Simulation summary

At the r2SCAN+rVV10 level, ScHfTe4 (space group P2/m) shows an absorption cross section per unit volume of a small sphere in water from 400 to 700 nm of 21 μm²/μm³ and an absorption cross section per unit volume of a small sphere in water from 700 to 1350 nm of 8.4 μm²/μm³.